Simulation summary

DFT-r2SCAN gives BaF₆Sn (space group R3̄m) (+2% [112̄0] uniaxial strain) an energy difference ΔE with respect to the unstrained lattice of 1.320 meV atom⁻¹ and a σ (uniaxial, tension positive) of 1.353 GPa.
r2SCAN+SOC gives CsPbTlCl$_6$ (space group P312, no. 149) ((11$\bar{2}$0) in-plane biaxial strain of -1%) an energy difference ΔE with respect to the unstrained lattice of 0.177 meV atom⁻¹ and a mean in-plane stress σ$_∥$ (positive = tensile) of -0.072 GPa.
AM05 gives AgCuSc$_2$Se$_4$ (space group I$\bar{4}$2m, no. 121) (+1.5% axial strain in the [001] direction) an energy difference ΔE with respect to the unstrained lattice of 0.373 meV atom⁻¹ and a σ (uniaxial, tension positive) of 0.342 GPa.
SCAN+rVV10 predicts that Cs$_2$RbTlCl$_4$ (space group I4/mmm, no. 139) (-1% axial strain in the [001] direction) has an energy difference ΔE with respect to the unstrained lattice of 0.970 meV atom⁻¹ and a σ (uniaxial, tension positive) of -0.469 GPa.
mBEEF predicts that LiSn$_2$I$_5$ (space group C2, no. 5) (+1% axial strain in the [100] direction) (remark: doubtful: the cell may not be fully relaxed) has an energy difference ΔE with respect to the unstrained lattice of -0.040 meV atom⁻¹.
PET-OMat-S (machine-learned potential) gives InGa$_6$P$_5$As$_2$ (space group R3m, no. 160) (-0.75% axial strain in the [11$\bar{2}$0] direction) an energy difference ΔE with respect to the unstrained lattice of 0.445 meV atom⁻¹ and a σ (uniaxial, tension positive) of -0.828 GPa.
DFT-r2SCAN predicts that Cs$_2$SrF$_4$ (space group I4/mmm, no. 139) (+1% (001) biaxial strain, out-of-plane dimension fixed) has an energy difference ΔE with respect to the unstrained lattice of 1.216 meV atom⁻¹ and a mean in-plane stress σ$_∥$ (positive = tensile) of 0.792 GPa.
rev-vdW-DF2 gives Sb$_2$S$_2$Te (space group R$\bar{3}$m, no. 166) ((0001) in-plane biaxial strain of -0.75%) an energy difference ΔE with respect to the unstrained lattice of 0.954 meV atom⁻¹ and a mean in-plane stress σ$_∥$ (positive = tensile) of -0.662 GPa.
r2SCAN+D3(BJ) predicts that MgTe (space group R-3m) (-1% uniaxial strain along [11-20]) has an energy difference ΔE with respect to the unstrained lattice of 0.375 meV atom⁻¹ and a σ (uniaxial, tension positive) of -0.373 GPa.
DFT-r2SCAN predicts that IrPS (space group P213) (+3.6% uniaxial strain along [001]) has an energy difference ΔE with respect to the unstrained lattice of 24.61 meV atom⁻¹ and a σ (uniaxial, tension positive) of 13.91 GPa.
DFT-r2SCAN gives MgMoN$_2$ (space group P6$_3$/mmc, no. 194) (uniaxially strained by +1.6% along [11$\bar{2}$0], zero transverse strain) an energy difference ΔE with respect to the unstrained lattice of 4.108 meV atom⁻¹ and a σ (uniaxial, tension positive) of 8.739 GPa.
DFT-r2SCAN gives ZnCd$_4$S$_2$Se$_3$ (space group R3m, no. 160) ((0001) in-plane biaxial strain of -1%) an energy difference ΔE with respect to the unstrained lattice of 1.479 meV atom⁻¹ and a mean in-plane stress σ$_∥$ (positive = tensile) of -0.915 GPa.
PET-MAD-S 1.6 (machine-learned potential) predicts that zinc hexafluorotitanate (ZnTiF$_6$) (space group Fm$\bar{3}$m, no. 225) ((001) in-plane biaxial strain of +3%) has an energy difference ΔE with respect to the unstrained lattice of 15.03 meV atom⁻¹ and a mean in-plane stress σ$_∥$ (positive = tensile) of 4.967 GPa.
r2SCAN+D3(BJ) predicts that Hf2ZrSSe5 (space group Cm) (-2% biaxial strain in the (001) plane) has an energy difference ΔE with respect to the unstrained lattice of 9.560 meV atom⁻¹ and a mean in-plane stress σ$_∥$ (positive = tensile) of -3.181 GPa.
MACE-MPA-0 (machine-learned potential) gives MgZn$_5$S$_4$Se$_2$ (space group P3m1, no. 156) ((0001) in-plane biaxial strain of -2%) an energy difference ΔE with respect to the unstrained lattice of 7.021 meV atom⁻¹ and a mean in-plane stress σ$_∥$ (positive = tensile) of -2.641 GPa.
MACE-MPA-0 (machine-learned potential) gives Sc$_6$CoNi$_3$Zn$_2$ (space group I4mm, no. 107) ((001) in-plane biaxial strain of -0.8%) an energy difference ΔE with respect to the unstrained lattice of 1.015 meV atom⁻¹ and a mean in-plane stress σ$_∥$ (positive = tensile) of -1.218 GPa.
DFT-PBEsol predicts that SrRu$_2$O$_6$ (space group P$\bar{3}$1m, no. 162) ((10$\bar{1}$0) in-plane biaxial strain of +0.8%) has an energy difference ΔE with respect to the unstrained lattice of 0.654 meV atom⁻¹ and a mean in-plane stress σ$_∥$ (positive = tensile) of 0.959 GPa.
PET-MAD-S 1.6 (machine-learned potential) predicts that LaNi$_2$P$_2$ (space group I4/mmm, no. 139) ((001) in-plane biaxial strain of +1%) (remark: doubtful: it relaxed to a cell whose proportions differ from the given one's by over 8%) has an energy difference ΔE with respect to the unstrained lattice of 1.721 meV atom⁻¹ and a mean in-plane stress σ$_∥$ (positive = tensile) of 1.698 GPa.
DFT-r2SCAN predicts that YScV$_2$O$_8$ (space group I$\bar{4}$, no. 82) ((001) in-plane biaxial strain of -1.5%) has an energy difference ΔE with respect to the unstrained lattice of 5.030 meV atom⁻¹ and a mean in-plane stress σ$_∥$ (positive = tensile) of -4.948 GPa.
DFT-r2SCAN predicts that RbKCaSnO4 (space group P2/m) (+1.5% biaxial strain in the (001) plane) has an energy difference ΔE with respect to the unstrained lattice of 4.359 meV atom⁻¹ and a mean in-plane stress σ$_∥$ (positive = tensile) of 2.961 GPa.
DFT-PBEsol predicts that Fr2Tl2I3Br (space group Pm) (+1% uniaxial strain along [001]) has an energy difference ΔE with respect to the unstrained lattice of 0.136 meV atom⁻¹ and a σ (uniaxial, tension positive) of 0.091 GPa.
DFT-PBEsol predicts that AuIn$_3$As$_2$Te$_2$ (space group P$\bar{4}$m2, no. 115) (applied [110]–[001] shear of +4.5%) has an energy difference ΔE with respect to the unstrained lattice of 5.075 meV atom⁻¹ and a shearing stress (τ) of 1.174 GPa.
DFT-PBEsol gives Cu2ZnSiS4 (space group Pmn21) (-1.5% biaxial strain in the (001) plane) an energy difference ΔE with respect to the unstrained lattice of 4.350 meV atom⁻¹ and a mean in-plane stress σ$_∥$ (positive = tensile) of -2.679 GPa.
GFN1-xTB (tight binding) gives Al$_3$PAs$_2$ (space group I$\bar{4}$m2, no. 119) ((001) in-plane biaxial strain of -2%) an energy difference ΔE with respect to the unstrained lattice of 5.031 meV atom⁻¹ and a mean in-plane stress σ$_∥$ (positive = tensile) of -1.932 GPa.
rVV10 predicts that 2H-tungsten disulphide (space group P6$_3$/mmc, no. 194) (applied [0001]–[1$\bar{1}$00] shear of +4.5%) has an energy difference ΔE with respect to the unstrained lattice of 1.577 meV atom⁻¹ and a shearing stress (τ) of 0.537 GPa.
optB88-vdW gives HfPt3S8 (space group P-3m1) (-1.5% biaxial strain in the (0001) plane) an energy difference ΔE with respect to the unstrained lattice of 5.617 meV atom⁻¹ and a mean in-plane stress σ$_∥$ (positive = tensile) of -3.027 GPa.
mBEEF gives NaCuC$_2$ (space group P4/mmm, no. 123) (+1% axial strain in the [100] direction) an energy difference ΔE with respect to the unstrained lattice of 0.245 meV atom⁻¹ and a σ (uniaxial, tension positive) of 0.568 GPa.
WC predicts that zinc-blende mercuric selenide ((111) in-plane biaxial strain of -2%) has an energy difference ΔE with respect to the unstrained lattice of 6.030 meV atom⁻¹ and a mean in-plane stress σ$_∥$ (positive = tensile) of -1.628 GPa.
PBEsol+D3 gives fluorite CdF2 (space group Fm-3m) (-0.75% uniaxial strain along [111]) an energy difference ΔE with respect to the unstrained lattice of 0.183 meV atom⁻¹ and a σ (uniaxial, tension positive) of -0.641 GPa.
DFT-PBEsol gives MnPd$_2$PtO$_6$ (space group Cmmm, no. 65) ((001) in-plane biaxial strain of +0.75%) (remark: doubtful) an energy difference ΔE with respect to the unstrained lattice of 0.676 meV atom⁻¹ and a mean in-plane stress σ$_∥$ (positive = tensile) of 1.072 GPa.
DFT-PBEsol predicts that Cr$_2$Co (space group Fd$\bar{3}$m, no. 227) ((111) in-plane biaxial strain of -1.5%) has an energy difference ΔE with respect to the unstrained lattice of 6.582 meV atom⁻¹ and a mean in-plane stress σ$_∥$ (positive = tensile) of -6.306 GPa.
GFN1-xTB (tight binding) gives Ga$_3$AlP$_2$As$_2$ (space group P3m1, no. 156) (+1.6% axial strain in the [1$\bar{1}$00] direction) an energy difference ΔE with respect to the unstrained lattice of 1.609 meV atom⁻¹ and a σ (uniaxial, tension positive) of 1.448 GPa.